Computed values

Crystal	Method	Remark	log10(kf/s⁻¹) at 200 °C	log10(kf/s⁻¹) at 300 °C	log10(kf/s⁻¹) at 400 °C	300 °C reverse rate constant per site at unit coverages, log10(k/s⁻¹)
elementary step CH2CH* + * → C2H2* + H* on Ru(10-15)	harmonic transition-state theory on rev-vdW-DF2	this method missed its lab check on barriers	10.0	10.5	10.9	4.3
elementary step CH3C* + * → CH2C* + H* on Mo(321)	harmonic transition-state theory on RPBE//rev-vdW-DF2	-	10.9	11.2	11.5	6.3